Simulation summary

Sn7S5SeTe (space group R3m), on the lattice of Pb7S5SeTe
functional: r²SCAN
computed smallest direct gap: 0.414 eV

SrAu2 (space group P6/mmm)
functional: r²SCAN
elastic constant C13: 35.03 GPa
elastic constant C33: 56.27 GPa
elastic constant C44: 21.83 GPa
Poisson's ratio (Hill average): 0.359
longitudinal speed of sound in a polycrystal: 2.818 km/s
transverse speed of sound in a polycrystal: 1.323 km/s